Computed values

Mo2Cu3 in P4/nmm
functional: SCAN
index of refraction at 193 nm: 1.154

K2CaPbCl6 in Fm-3m, no. 225
functional: GGA-PBEsol
index of refraction at 193 nm: 2.166
extinction coefficient at 193 nm: 1.170
directionally averaged long-wavelength refractive index: 1.713
ne − no: 0.000